DFT results

Q: What does DFT-HSE06 give for Mn substituting for Si (site 3 of 3) in Sn2Ge3Si3 [P3m1] (1 in 12) (remark: doubtful: the moment doesn't fit the electron count, so bands are partly filled on this k-mesh)?
A: The calculated occupied-unoccupied gap is 0.000 eV, the total spin magnetic moment of the cell is 4 Bohr magnetons and the largest on-site spin moment is 3.965 Bohr magnetons.